First-principles data

When Ag2Zn3Tl3 in R32 is calculated with HSEsol, the average volume per atom is 19.8 A^3/atom.
When orthorhombic ZrNbCN in #51 (-0.5% isotropic strain within the (001) plane) is calculated with DFT (LDA), the calculated band-gap energy is 0.00 eV.